Calculated properties

La2CuTi2O8 [Pc] was studied in HSE06, where its volume equals 13.2 Å^3/atom.
MgGeBi₂ [No. 122] was studied in r2SCAN+rVV10, where its volume equals 33.9 Å^3/atom.